| compound | system | method | remark | result |
|---|---|---|---|---|
| the aqueous reaction H2O + Si(OH)3(OSiF2(OH)) → SiF2(OH)2 + Si(OH)4 | undissociated molecules at 1 mol/L in pure water, no explicit solvent | PBE0-D3(BJ)/SMD//B3LYP-D4 | checked against only a few measurements | ΔG at 25 °C -2.1 kJ mol⁻¹ |
| aqueous reaction HF + H6N2O2Si2 (SMILES O[Si]1(O)N[SiH2]N1) → SiF(OH)2(NHSiH2NH2) | undissociated molecules at 1 mol/L in pure water, no explicit solvent | ωB97M-V/SMD//B3LYP-D4 | checked against only a few measurements; the continuum hydrates HF too weakly | ΔG at 25 °C -127.4 kJ mol⁻¹; electronic energy of reaction -175.3 kJ mol⁻¹ |